Simulation summary

compound, symmetry, method, frequency of the lowest Γ-point optical mode (negative values denote imaginary frequencies) [cm⁻¹]
MgRuNiAl, F-43m, SevenNet-l3i5 (machine-learned potential), 177.5